Simulation summary

Within r²SCAN+D4, neutral antisite Br on the Hg sublattice in Ag2HgBr4 [I-42m] (35-atom host supercell, chemical potentials taken from the elemental phases) (remark: doubtful: it includes the strain energy of another functional's geometry) is found to have a formation energy E_f of 1.9 eV.
SiTe [P-3m1] was studied in hybrid DFT (HSE06), where its electronic DOS in a window of about ±0.4 eV centered on the Fermi energy equals 0.181 states/eV per atom.
Within MS-B86bl, a Ti-on-Nb substitution in Li2TaNbO6 [P4mm] (1-in-4 replacement) is found to have a net spin magnetic moment per cell of 1 μ_B and a largest atomic spin magnetic moment of 0.190 μ_B.
Sr2TaNb4CO8 [Fmm2] (intermediate pair configuration) was studied in r²SCAN+SOC, where its electronic DOS in a window of about ±0.4 eV centered on the Fermi energy equals 0.174 states/eV per atom.
Mg2Ge [P31m] was studied in hybrid DFT (HSE06), where its electronic DOS in a window of about ±0.4 eV centered on the Fermi energy equals 0.171 states/eV per atom.
Within MS1, Heusler MgNi2In is found to have an electronic DOS in a window of about ±0.4 eV centered on the Fermi energy of 0.610 states/eV per atom.
A film, in (010) orientation, of AcLaS4 (thickness ≈ 8 Å, indices referred to the ordered cell, Sc substituted for the outermost Ac) was studied in SOGGA, where its IP equals 4.6 eV.
Within HISS, the (010) surface of InGa4AsSb4 [Cm] (slab thickness = 6.5 Å) is found to have a theoretical lowest direct bandgap of 1.094 eV.
OsHCl6 [C2/m] was studied in rev-vdW-DF2, where its net magnetization equals 0.4 Bohr magnetons per atom.
Within PET-MAD-S 1.6+D3(BJ) (machine-learned potential), ZrGeSeTe3 [Cmc21] is found to have an average volume per atom of 29 A^3/atom.
Within hybrid DFT (HSE06), the (001) surface of Rb2MoO2S2 [C2/c] (slab thickness = 4.2 Å) is found to have a theoretical lowest direct bandgap of 3.596 eV.
Ca2LaYIr2Zn2 [C2] was studied in DFT (PBEsol), where its average volume per atom equals 23 A^3/atom.
A neutral Hf-on-Ga antisite in Hf4GaSnN2 [P-6m2] (32-atom cell) was studied in DFT (r2SCAN), where its avg. 1NN radial relaxation around the defect (+ outward, − inward) equals 0.040 angstrom and its largest displacement of a host atom equals 0.145 angstrom.
Within hybrid DFT (HSE06), a Fe-on-Cu substitution in stannite-type Cu2CdSnS4 (1-in-8 replacement) (remark: doubtful: it includes the strain energy of another functional's geometry) is found to have a substitution energy E_sub of 0.4 eV.
Within PBEsol+D3(BJ), a two-dimensional crystal of Ga2Te5 [C2/m] (1 ML) is found to have a conduction band minimum below the vacuum level of 3.8 eV.
Within HISS, the (11-20) surface of PbMn2Cl6 [P-31m] (slab thickness = 6.4 Å) is found to have a conduction band minimum below the vacuum level of 3.0 eV.
Within N12-SX, TaNbMoP3 [P3m1] is found to have an electronic DOS in a window of about ±0.4 eV centered on the Fermi energy of 0.287 states/eV per atom.
Within r²SCAN50, a neutral Mo-site vacancy (next to 4 S and 2 Te) in Mo2S3Te [C2/m] (periodic cell with 24 atoms) (remark: doubtful) is found to have a theoretical largest energy gap near the Fermi level of 2.288 eV and a theoretical HOMO-LUMO gap of 2.288 eV.
Within DFT (PBEsol), Li2RaGeSe4 [I-42m] is found to have a conduction-band effective mass of 0.39 m0.
Within DFT (LDA), the (100) surface of NpAs2 [P4/nmm] (slab thickness = 3.9 Å) (remark: doubtful: it includes the strain energy of another functional's geometry) is found to have a specific surface energy of 1.5 J/m^2.
Within DFT (r2SCAN), a neutral Ga-site vacancy in BaAu2Ga2 [I4/mmm] (periodic cell with 25 atoms) is found to have an avg. 1NN radial relaxation around the defect (+ outward, − inward) of 0.117 angstrom and a largest displacement of a host atom of 0.186 angstrom.
Within HSE03, PtNi4Cu4 [I4/mmm] is found to have an electronic DOS in a window of about ±0.2 eV centered on the Fermi energy of 0.468 states/eV per atom.
CsK2InBr4 [I4/mmm] was studied in HSEsol, where its average volume per atom equals 39 A^3/atom.
A neutral Nb-site vacancy (site 3 of 5) in Ta2Nb9 [C2/m] (periodic cell with 33 atoms) was studied in r²SCAN+rVV10, where its electronic DOS in a window of about ±0.4 eV centered on the Fermi energy equals 1.286 states/eV per atom.
The (11-20) surface of SnGeSeTe [R3m] (slab thickness = 4.2 Å) was studied in LAK, where its IP equals 4.8 eV.
Within DFT (PBEsol), Cu2InBS4 [I-4] is found to have a theoretical largest energy gap near the Fermi level of 1.202 eV and a theoretical HOMO-LUMO gap of 1.202 eV.
YAgS2 [P3m1] was studied in hybrid DFT (HSE06), where its cell parameter a equals 4.032 angstrom, its c equals 6.676 angstrom, its density ρ equals 4.609 g/cm^3, its avg. NN distance rNN equals 2.578 angstrom and its mean Y–neighbor distance (6 nearest neighbors) equals 2.747 angstrom.
Within DFT (LDA), Nb3VO8 [Pm] is found to have an electronic DOS in a window of about ±0.4 eV centered on the Fermi energy of 0.614 states/eV per atom, a spin polarization ratio near the Fermi energy of 19.10 % and a largest atomic spin magnetic moment of 1.945 μ_B.
Within optB88-vdW, a Br-on-Te substitution (site 6 of 6) in HfMo3Se2Te6 [P3m1] (1-in-24 replacement) (remark: doubtful: it includes the strain energy of another functional's geometry) is found to have a substitution energy E_sub of -1.5 eV.
A Si-on-Sn substitution in VPd9Sn2 [P4/mmm] (1-in-4 replacement) was studied in DFT (LDA) (remark: doubtful: it includes the strain energy of another functional's geometry), where its substitution energy E_sub equals 0.3 eV.
Within MS1, MgGa [P-1] is found to have an electronic DOS in a window of about ±0.4 eV centered on the Fermi energy of 0.316 states/eV per atom.
Neutral antisite Al on the As sublattice in Ga3AlP2As2 [Cmm2] (periodic cell with 32 atoms) was studied in HISS (remark: doubtful), where its net spin magnetic moment per cell equals 2 μ_B.